DFT results

Crystal & Space group & Functional & Electrons per atom (filled shells, Ta 5d) & Band centre from the Fermi level (filled shells, Ta 5d) [eV] & Electrons per atom (filled shells, Nb 4d) & Band centre from the Fermi level (filled shells, Nb 4d) [eV] & Electrons per atom (filled shells, Mo 4d) & Band centre from the Fermi level (filled shells, Mo 4d) [eV] \\
\hline
ordered Ta2.5Nb0.5Mo2 & P4/mmm & r2SCAN meta-GGA & 3.9 & -1.96 & 4.3 & -1.72 & 5.3 & -1.96 \\